## thermal ALD of Mo on Mo(111) from MoO2(acac)2, then O2, then H2, doses: 10 Pa for 2 s then 100 Pa for 10 s then 100 Pa for 10 s, with 5 s purges, acac: acetylacetonate
a mean-field microkinetic model on rev-vdW-DF2 (worse than guessing on published processes) results
remark: this model missed its lab check; the precursor already loosens a ligand as it lands; the model has no sink for the precursor's carbon, so any that stays limits growth; a real surface may go on oxidising; saturation is unsure, as dense layers rebuild the surface; no growth of Mo, with solid MoO2 favoured; that may be false, as this functional puts deposition too far uphill
net Mo growth per cycle at 100 °C: 0.00 atoms/nm²
net Mo growth per cycle at 200 °C: 0.00 atoms/nm²
net Mo growth per cycle at 300 °C: 0.00 atoms/nm²

## thermal ALD of MoSi₂ on Mo/Si-terminated tetragonal MoSi₂(110) from MoBr₄, then SiH₂I₂, doses: 10 Pa for 2 s then 100 Pa for 10 s, with 5 s purges
a mean-field microkinetic model on r²SCAN+rVV10//rev-vdW-DF2 (worse than guessing on published processes) results
remark: this model missed its lab check; growth from the precursor alone may be false; some by-products' volatility is assumed; no growth of MoSi2; that may be false, as this functional puts deposition too far uphill
net Mo growth per cycle at 100 °C: 0.00 atoms/nm²
net Si growth per cycle at 100 °C: 0.00 atoms/nm²
net Mo growth per cycle at 200 °C: 0.00 atoms/nm²
net Si growth per cycle at 200 °C: 0.00 atoms/nm²

## Mo₂N deposited by thermal ALD (MoCl₄ pulse, then (CH₃)₃CNH₂ pulse) on Mo/N-terminated β-Mo₂N(001), doses: 10 Pa for 2 s then 100 Pa for 10 s, with 5 s purges
a mean-field microkinetic model on optB88-vdW//rev-vdW-DF2 (worse than guessing on published processes) results
remark: this model missed its lab check; the model lacks some of a nitride's states, so a lack of growth may be false; no growth of Mo2N; that may be false, as this functional puts deposition too far uphill
net Mo growth per cycle at 400 °C: -0.0053 atoms/nm²
net N growth per cycle at 400 °C: 0.00 atoms/nm²

## three-step thermal ALD of Mo₅Si₃ with MoO₂Br₂, SiH₄ and H₂ pulses, in that order, on Si-terminated Mo₅Si₃(110), doses: 10 Pa for 2 s then 100 Pa for 10 s then 100 Pa for 10 s, with 5 s purges
a mean-field microkinetic model on optB88-vdW//rev-vdW-DF2 (worse than guessing on published processes) results
remark: this model missed its lab check; some by-products' volatility is assumed; saturation is unsure, as dense layers rebuild the surface; no growth of Mo5Si3, with solid SiO2 favoured; that may be false, as this functional puts deposition too far uphill
net Mo growth per cycle at 100 °C: 0.00 atoms/nm²
net Si growth per cycle at 100 °C: 0.00 atoms/nm²
net Mo growth per cycle at 200 °C: 0.00 atoms/nm²
net Si growth per cycle at 200 °C: 0.00 atoms/nm²
net Mo growth per cycle at 300 °C: 0.00 atoms/nm²
net Si growth per cycle at 300 °C: 0.00 atoms/nm²